DFT results

h-BN, pair made of a nitrogen vacancy and a beryllium atom occupying a boron lattice site, at the measured lattice, charge -1, spin 1/2, about C2v symmetry, nucleus: B with 3 N at 1.40 to 1.46 Å, 2.59 Å from the atom with the most spin, mean of 2 alike / r2SCAN on HSE06 geometries (remark: in a test radical the isotropic part was over 25% off the all-electron value) / isotropic component of the boron-11 hyperfine interaction: 2.77 MHz / ¹¹B anisotropic hyperfine constant b (A∥ = a + 2b): 1.27 MHz
B1 MgO, pair made of a titanium atom occupying a magnesium lattice site and a boron atom occupying a magnesium lattice site, charge +1, spin 1, about C1 symmetry, nucleus: B with 3 O at 1.39 to 1.40 Å and 3 Mg at 2.40 to 2.46 Å, part of the defect, 3.13 Å from the atom with the most spin / DD-PBE0 on HSE06 geometries / isotropic component of the boron-11 hyperfine interaction: 6.36 MHz / ¹¹B anisotropic hyperfine constant b (A∥ = a + 2b): 0.87 MHz / e²qQ/h for ¹¹B: 3.60 MHz / Voronoi spin population of the atom: 0.010 electrons
hexagonal GaN, pair made of a lithium atom occupying a gallium lattice site and a boron atom occupying a gallium lattice site, charge -1, spin 1/2, about C1 symmetry, nucleus: B with 4 N at 1.61 to 1.66 Å, part of the defect, 1.61 Å from the atom with the most spin / PBEsol on HSE06 geometries / isotropic component of the boron-11 hyperfine interaction: -15.2 MHz / ¹¹B anisotropic hyperfine constant b (A∥ = a + 2b): 1.93 MHz / e²qQ/h for ¹¹B: 0.22 MHz / Voronoi spin population of the atom: -0.005 electrons
orthorhombic Si2N2O in Cmc2_1, pair made of a boron atom occupying a silicon lattice site and an aluminum atom occupying a silicon lattice site, charge +1, spin 3/2, about C1 symmetry, nucleus: B with 1 O at 1.43 Å and 3 N at 1.54 to 1.66 Å, part of the defect, 1.59 Å from the atom with the most spin / r2SCAN on HSE06 geometries (remark: in a test radical the isotropic part was over 25% off the all-electron value) / isotropic component of the boron-11 hyperfine interaction: -12.5 MHz / ¹¹B anisotropic hyperfine constant b (A∥ = a + 2b): 0.52 MHz
3C-SiC, pair made of a boron atom occupying a silicon lattice site and a boron atom occupying a silicon lattice site, 3C polytype, charge -1, spin 1/2, about Cs symmetry, nucleus: B with 3 C at 1.65 to 1.66 Å, part of the defect, 2.48 Å from the atom with the most spin / DFT-HSE06 (remark: in a test radical the isotropic part was over 25% off the all-electron value) / isotropic component of the boron-11 hyperfine interaction: -3.53 MHz / ¹¹B anisotropic hyperfine constant b (A∥ = a + 2b): 3.64 MHz
diamond cubic Si, pair made of substitutional tellurium and substitutional boron, charge 0, spin 1/2, about Cs symmetry, nucleus: B with 3 Si at 2.07 Å and 1 Te at 2.40 Å, part of the defect, 4.24 Å from the atom with the most spin / r2SCAN on HSE06 geometries (remark: the cell is far too small for this state; sensitive to the k-mesh; in a test radical the isotropic part was over 25% off the all-electron value) / isotropic component of the boron-11 hyperfine interaction: 8.19 MHz / ¹¹B anisotropic hyperfine constant b (A∥ = a + 2b): 3.07 MHz
wurtzite AlN, pair made of a gallium atom occupying an aluminum lattice site and a boron atom occupying an aluminum lattice site, charge +1, spin 1/2, about C1 symmetry, nucleus: B with 3 N at 1.52 to 1.53 Å, part of the defect, 2.7 Å from the atom with the most spin / r2SCAN on HSE06 geometries (remark: in a test radical the isotropic part was over 25% off the all-electron value) / isotropic component of the boron-11 hyperfine interaction: -0.88 MHz / ¹¹B anisotropic hyperfine constant b (A∥ = a + 2b): 0.63 MHz
tetragonal HfSiO4 in I4_1/amd, pair made of a fluorine atom occupying an oxygen lattice site and a boron atom occupying a silicon lattice site, charge -1, spin 1/2, about Cs symmetry, nucleus: B with 3 O at 1.44 to 1.46 Å, part of the defect and with the most spin / PBEsol on HSE06 geometries (remark: this charge is never the stable one) / isotropic component of the boron-11 hyperfine interaction: 158 MHz / ¹¹B anisotropic hyperfine constant b (A∥ = a + 2b): 24.1 MHz / Voronoi spin population of the atom: 0.359 electrons
diamond (C), pair made of substitutional silicon and substitutional boron, charge 0, spin 1/2, about C3v symmetry, nucleus: B with 3 C at 1.54 Å and 1 Si at 1.83 Å, part of the defect and with the most spin / DD-PBE0 on HSE06 geometries / isotropic component of the boron-11 hyperfine interaction: 22.3 MHz / ¹¹B anisotropic hyperfine constant b (A∥ = a + 2b): 27.7 MHz / e²qQ/h for ¹¹B: 1.68 MHz / Voronoi spin population of the atom: 0.301 electrons
zinc-blende InP in F-43m, B on In's site next to interstitial H, charge 0, spin 1/2, about C3v symmetry, nucleus: B with 1 H at 1.27 Å and 3 P at 2.04 Å, part of the defect, 3.21 Å from the atom with the most spin / r2SCAN on HSE06 geometries (remark: this charge is never the stable one; in a test radical the isotropic part was over 25% off the all-electron value) / isotropic component of the boron-11 hyperfine interaction: 115 MHz / ¹¹B anisotropic hyperfine constant b (A∥ = a + 2b): 14.9 MHz
beta-Si3N4, pair made of a magnesium atom occupying a silicon lattice site and a boron atom occupying a silicon lattice site, charge -2, spin 1/2, about Cs symmetry, nucleus: B with 4 N at 1.56 to 1.63 Å, part of the defect, 1.56 Å from the atom with the most spin / DD-PBE0 on HSE06 geometries / isotropic component of the boron-11 hyperfine interaction: -21.5 MHz / ¹¹B anisotropic hyperfine constant b (A∥ = a + 2b): 2.58 MHz / e²qQ/h for ¹¹B: 0.37 MHz / Voronoi spin population of the atom: -0.010 electrons